DFT results

With HSE06 ΔSCF on r²SCAN+rVV10 geometries, we obtain for a Ru atom (in a molecule with no bond to the surface; bonded to 10 C) of intact adsorbed Ru(EtCp)2 on bare, unpassivated (100) MgO (coverage 0.71 per nm²) (remark: not checked against measurements; less sure for a transition metal in a compound) a core-level Ru 3d5/2 binding-energy shift (relative to Ru bonded to 10 C in gaseous Ru(EtCp)2) of -0.64 eV.